{"formula": "amorphous form of InGaZnO4", "case": "Zn atom (bonded to 4 O; 3.76 Å from the defect) at an O vacancy (charge 0; the missing O was bonded to 2 Ga and 1 Zn; nearest metals Ga at 1.3 Å, Zn at 1.9 Å, Ga at 2.5 Å, Ga at 3.1 Å and Zn at 3.4 Å)", "xc": "LAK on r2SCAN geometries", "remark": "such values missed their lab check; a learned potential made the glass; the sign means little, as η is near 1", "⁶⁷Zn quadrupolar coupling constant C_Q [MHz]": 24.2}